{"formula": "surface reaction IrH(PF₃)₄(ads) → IrH(PF₃)₃(ads) + PF₃(ads) on NH-covered Ir(111) (5.6 NH per nm²)", "case": "surface cell area 1.61 nm²", "xc": "RPBE//rev-vdW-DF2", "remark": "the layer has a lower arrangement that the search missed; the barrier may be too high, as the path starts above the reactants' lowest state; the layer rearranges into a higher form than its reference, and a lower one may exist; the search may have missed a lower arrangement of the layer; a lower path, on which other bonds change too, may exist; only an estimate, as no saddle converged", "TS energy vs. gas-phase reactant [eV]": 2.29}
{"formula": "Si₂H₆* decomposition to 2 SiH₃* on the (110) surface of molybdenum already carrying 2.3 cyclopentadienyl (Cp) groups per square nanometer", "case": "surface cell area 1.75 nm²", "xc": "RPBE//rev-vdW-DF2", "remark": "the path may rise further; any barrier to entering the layer is left out; only an estimate, as no saddle converged", "TS energy vs. gas-phase reactant [eV]": 0.64}